Calculated properties

crystal, system, theory, remark, result
amorphous indium gallium oxide with an atomic In:Ga ratio of 1:1, "H atom (neighbours In at 2.44 Å (which has 5 O); nearest O at 2.69 and 2.73 Å; H at 0.760 Å) at an O vacancy holding two H (charge +1; as H2; the missing O was bonded to 1 In and 2 Ga; nearest metals Ga at 1.8 Å, In at 2.1 Å, Ga at 3.0 Å, Ga at 3.0 Å and Ga at 3.2 Å)", HSE06 on r2SCAN geometries, not checked against measurements; a learned potential made the glass; it may ionize in a larger cell; this form is never the stable one in HSE06, isotropic ¹H hyperfine coupling -8.1 MHz; principal ¹H hyperfine value (smallest in size) 6.9 MHz; principal ¹H hyperfine value (middle in size) -15.0 MHz; principal ¹H hyperfine value (largest in size) -16.2 MHz
a-InGaZnO (In:Ga:Zn = 1:3:6), "H atom (neighbours Zn at 1.82 Å (which has 3 O), Ga at 1.85 Å (4 O), In at 2.05 Å (5 O); nearest O at 2.44 and 2.51 Å) at an O vacancy holding one H (charge 0; as H on metal; the missing O was bonded to 1 In, 1 Ga and 2 Zn; nearest metals Zn at 1.7 Å, Zn at 1.9 Å, Ga at 2.2 Å, In at 2.3 Å and Zn at 2.8 Å)", LAK on r2SCAN geometries, not checked against measurements; a learned potential made the glass; it may ionize in a larger cell; this form is never the stable one in HSE06, isotropic ¹H hyperfine coupling 98 MHz; principal ¹H hyperfine value (smallest in size) 89.0 MHz; principal ¹H hyperfine value (middle in size) 92.0 MHz; principal ¹H hyperfine value (largest in size) 113 MHz
amorphous indium zinc oxide with an atomic In:Zn ratio of 1:2, "H atom (neighbours Zn at 1.64 Å (which has 3 O), Zn at 1.69 Å (3 O); nearest O at 2.67 and 2.79 Å) at an O vacancy holding one H (charge 0; as H on metal; the missing O was bonded to 4 Zn; nearest metals Zn at 1.7 Å, Zn at 1.8 Å, Zn at 2.3 Å, Zn at 3.2 Å and Zn at 3.4 Å)", LAK on r2SCAN geometries, not checked against measurements; a learned potential made the glass; this form is never the stable one in HSE06, isotropic ¹H hyperfine coupling 9.1 MHz; principal ¹H hyperfine value (smallest in size) 7.7 MHz; principal ¹H hyperfine value (middle in size) 8.3 MHz; principal ¹H hyperfine value (largest in size) 11.2 MHz
amorphous indium gallium oxide with an atomic In:Ga ratio of 2:1, "H atom (neighbours Ga at 1.83 Å (which has 4 O), In at 2.03 Å (4 O), In at 2.43 Å (5 O); nearest O at 2.47 and 2.56 Å) at an O vacancy holding one H (charge 0; as H on metal; the missing O was bonded to 2 In and 1 Ga; nearest metals Ga at 1.9 Å, In at 2.2 Å, In at 2.3 Å, In at 3.4 Å and In at 3.5 Å)", LAK on r2SCAN geometries, not checked against measurements; a learned potential made the glass; this form is never the stable one in HSE06, isotropic ¹H hyperfine coupling 25.9 MHz; principal ¹H hyperfine value (smallest in size) 23.2 MHz; principal ¹H hyperfine value (middle in size) 24.0 MHz; principal ¹H hyperfine value (largest in size) 30.4 MHz
amorphous In-Ga-Zn oxide (In:Ga:Zn = 2:1:3), "H atom (neighbours Zn at 1.75 Å (which has 3 O), In at 2.11 Å (5 O), Zn at 2.20 Å (4 O); nearest O at 2.74 and 2.93 Å) at an O vacancy holding one H (charge 0; as H on metal; the missing O was bonded to 1 In and 3 Zn; nearest metals Zn at 1.9 Å, Zn at 2.2 Å, In at 2.2 Å, Zn at 2.4 Å and Zn at 3.2 Å)", LAK on r2SCAN geometries, not checked against measurements; a learned potential made the glass; it may ionize in a larger cell; this form is never the stable one in HSE06, isotropic ¹H hyperfine coupling 13.1 MHz; principal ¹H hyperfine value (smallest in size) 11.8 MHz; principal ¹H hyperfine value (middle in size) 12.0 MHz; principal ¹H hyperfine value (largest in size) 15.4 MHz
amorphous In-Ga-Zn oxide (In:Ga:Zn = 5:1:6), "H atom (neighbours Zn at 1.75 Å (which has 3 O), Zn at 1.89 Å (3 O); nearest O at 2.49 and 2.60 Å; H at 1.96 Å) with the most spin in its sphere at an O vacancy holding two H (charge +1; as two H on metals; the missing O was bonded to 4 Zn; nearest metals Zn at 1.8 Å, Zn at 1.9 Å, Zn at 1.9 Å, Zn at 2.1 Å and Ga at 3.5 Å)", LAK on r2SCAN geometries, a learned potential made the glass; the structure isn't a minimum in HSE06; this form is never the stable one in HSE06, isotropic ¹H hyperfine coupling 681 MHz; principal ¹H hyperfine value (smallest in size) 678 MHz; principal ¹H hyperfine value (middle in size) 680 MHz; principal ¹H hyperfine value (largest in size) 685 MHz
a-InGaZnO₄, "H atom (neighbours Zn at 1.69 Å (which has 4 O), Ga at 2.18 Å (4 O); nearest O at 2.23 and 2.27 Å) at interstitial H (charge 0; as H on metal; nearest metals Zn at 1.7 Å, Ga at 2.2 Å, Zn at 2.8 Å, Ga at 2.8 Å and Ga at 3.0 Å)", HSE06 on r2SCAN geometries, a learned potential made the glass; this form is never the stable one in HSE06, isotropic ¹H hyperfine coupling 870 MHz; principal ¹H hyperfine value (smallest in size) 867 MHz; principal ¹H hyperfine value (middle in size) 871 MHz; principal ¹H hyperfine value (largest in size) 872 MHz
amorphous gallium zinc oxide with an atomic Ga:Zn ratio of 1:5, "H atom (neighbours Zn at 1.82 Å (which has 4 O), Zn at 1.84 Å (4 O); nearest O at 2.49 and 2.49 Å) with the most spin in its sphere at interstitial H (charge 0; as H on metal; nearest metals Zn at 1.8 Å, Zn at 1.8 Å, Zn at 2.7 Å, Zn at 2.9 Å and Zn at 2.9 Å)", HSE06 on r2SCAN geometries, a learned potential made the glass; this form is never the stable one in HSE06, isotropic ¹H hyperfine coupling 829 MHz; principal ¹H hyperfine value (smallest in size) 828 MHz; principal ¹H hyperfine value (middle in size) 829 MHz; principal ¹H hyperfine value (largest in size) 831 MHz
amorphous Ga-Zn oxide (Ga:Zn = 2:1), "H atom (neighbours Zn at 1.71 Å (which has 4 O), Ga at 1.91 Å (5 O); nearest O at 2.35 and 2.36 Å) with the most spin in its sphere at interstitial H (charge 0; as H on metal; nearest metals Zn at 1.7 Å, Ga at 1.9 Å, Ga at 2.6 Å, Zn at 2.8 Å and Ga at 3.4 Å)", LAK on r2SCAN geometries, a learned potential made the glass; the structure isn't a minimum in HSE06; this form is never the stable one in HSE06, isotropic ¹H hyperfine coupling 883 MHz; principal ¹H hyperfine value (smallest in size) 879 MHz; principal ¹H hyperfine value (middle in size) 882 MHz; principal ¹H hyperfine value (largest in size) 887 MHz
amorphous In-Ga-Zn oxide (In:Ga:Zn = 2:1:2), H that isn't a hydroxyl's at an O vacancy holding one H (charge 0; with one electron trapped on metals), LAK on r2SCAN geometries, not checked against measurements; a learned potential made the glass; such forms are almost never the stable ones; most sites may ionize in a larger cell, isotropic ¹H hyperfine coupling (mean over 5 sites) 59 MHz; isotropic ¹H hyperfine coupling (lowest of 5 sites) -4 MHz; isotropic ¹H hyperfine coupling (highest of 5 sites) 106 MHz; scatter (1σ) of the isotropic ¹H hyperfine coupling (over 5 sites) 46 MHz
a-InGaZnO (In:Ga:Zn = 5:1:3), "H atom (neighbours Zn at 1.69 Å (which has 4 O), In at 2.20 Å (5 O); nearest O at 2.42 and 2.42 Å) with the most spin in its sphere at interstitial H (charge 0; as H on metal; nearest metals Zn at 1.7 Å, In at 2.2 Å, Zn at 2.6 Å, Ga at 3.0 Å and Ga at 3.2 Å)", r²SCAN, a learned potential made the glass; the structure isn't a minimum in HSE06; this form is never the stable one in HSE06, isotropic ¹H hyperfine coupling 862 MHz; principal ¹H hyperfine value (smallest in size) 859 MHz; principal ¹H hyperfine value (middle in size) 861 MHz; principal ¹H hyperfine value (largest in size) 866 MHz
a-InGaZnO (In:Ga:Zn = 1:3:2), "H atom (neighbours Ga at 1.55 Å (which has 3 O); nearest O at 2.58 and 2.84 Å) at an O vacancy holding one H (charge 0; as H on metal; the missing O was bonded to 3 Ga; nearest metals Ga at 1.7 Å, Ga at 2.0 Å, Ga at 2.1 Å, Ga at 3.4 Å and Ga at 3.6 Å)", HSE06 on r2SCAN geometries, not checked against measurements; a learned potential made the glass; this form is never the stable one in HSE06, isotropic ¹H hyperfine coupling 59.8 MHz; principal ¹H hyperfine value (smallest in size) 52.5 MHz; principal ¹H hyperfine value (middle in size) 53.0 MHz; principal ¹H hyperfine value (largest in size) 73.7 MHz
amorphous indium gallium oxide with an atomic In:Ga ratio of 1:5, "H atom (neighbours Ga at 1.57 Å (which has 3 O), Ga at 1.76 Å (4 O); nearest O at 2.29 and 2.52 Å) at an O vacancy holding one H (charge 0; as H on metal; the missing O was bonded to 3 Ga; nearest metals Ga at 1.7 Å, Ga at 1.8 Å, Ga at 2.2 Å, Ga at 3.4 Å and Ga at 3.5 Å)", HSE06 on r2SCAN geometries, not checked against measurements; a learned potential made the glass; it may ionize in a larger cell; this form is never the stable one in HSE06, isotropic ¹H hyperfine coupling 12 MHz; principal ¹H hyperfine value (smallest in size) 10.5 MHz; principal ¹H hyperfine value (middle in size) 10.7 MHz; principal ¹H hyperfine value (largest in size) 14.7 MHz
amorphous In-Ga-Zn oxide (In:Ga:Zn = 1:2:1), H that isn't a hydroxyl's at an O vacancy holding one H (charge 0; with one electron trapped on metals), HSE06 on r2SCAN geometries, not checked against measurements; a learned potential made the glass; such forms are almost never the stable ones; some sites may ionize in a larger cell, isotropic ¹H hyperfine coupling (mean over 13 sites) 37 MHz; isotropic ¹H hyperfine coupling (lowest of 13 sites) 6 MHz; isotropic ¹H hyperfine coupling (highest of 13 sites) 134 MHz; scatter (1σ) of the isotropic ¹H hyperfine coupling (over 13 sites) 41 MHz; isotropic ¹H hyperfine coupling (mean over the 4 sites where it's bonded to 1 Ga) 21 MHz; isotropic ¹H hyperfine coupling (mean over the 3 sites where it's bonded to 1 In and 1 Ga) 62 MHz
a-InGaZnO (In:Ga:Zn = 1:1:2), "H atom (neighbours Ga at 1.63 Å (which has 3 O), Zn at 1.90 Å (3 O); nearest O at 2.79 and 2.88 Å; H at 2.27 Å) at an O vacancy holding two H (charge +1; as two H on metals; the missing O was bonded to 1 Ga and 2 Zn; nearest metals Ga at 1.9 Å, Zn at 2.0 Å, Zn at 2.2 Å, Zn at 3.2 Å and Ga at 3.3 Å)", r²SCAN, a learned potential made the glass; the structure isn't a minimum in HSE06; this form is never the stable one in HSE06, isotropic ¹H hyperfine coupling 78.5 MHz; principal ¹H hyperfine value (smallest in size) 75.4 MHz; principal ¹H hyperfine value (middle in size) 77.8 MHz; principal ¹H hyperfine value (largest in size) 82.2 MHz
amorphous In-Ga-Zn oxide (In:Ga:Zn = 2:1:1), "H atom (neighbours Ga at 1.90 Å (which has 5 O); nearest O at 2.36 and 2.55 Å) with the most spin in its sphere at interstitial H (charge 0; as H on metal; nearest metals Ga at 1.9 Å, Zn at 2.6 Å, Ga at 2.7 Å, Ga at 2.8 Å and In at 2.9 Å)", LAK on r2SCAN geometries, a learned potential made the glass; this form is never the stable one in HSE06, isotropic ¹H hyperfine coupling 1115 MHz; principal ¹H hyperfine value (smallest in size) 1110 MHz; principal ¹H hyperfine value (middle in size) 1114 MHz; principal ¹H hyperfine value (largest in size) 1121 MHz